tetragonal Pt$_9$CuSn$_2$ [P4/mmm], Ga dopant on a Pt site (site 4 of 4), 1 in 18 by r2SCAN => unit cell dimension a 3.959 Å, lattice parameter c 12.02 Å, ⟨d⟩ from the doped site to its 12 NNs 2.787 Å, change in average atomic volume 0.138 %
monoclinic Mn$_7$FeB$_8$ [Cm] by PET-OMat-S (machine-learned potential) => bulk modulus B 240 GPa